{"compound": "RhCu", "space_group": "Pm-3m", "method": "DFT-PBEsol", "DOS within ~0.2 eV of EF [states/eV per atom]": 1.397, "average Fermi velocity [10⁵ m/s]": 3.138, "spin polarization around the Fermi energy [%]": -17.88, "polycrystalline shear modulus in the Voigt-Reuss-Hill approximation [GPa]": 50.14, "Hill Young's modulus EH [GPa]": 139.7, "elastic modulus C11 [GPa]": 223.6}